Calculated properties

Na2H2P2O7 (Fddd) | r²SCAN | band gap pressure coefficient: 61.1 meV/GPa | theoretical slope of E_g versus the natural logarithm of volume: -3.54 eV | theoretical hydrostatic deformation potential of the lowest direct gap (dE/d ln V): -3.82 eV | bulk modulus −V(∂P/∂V): 57.9 GPa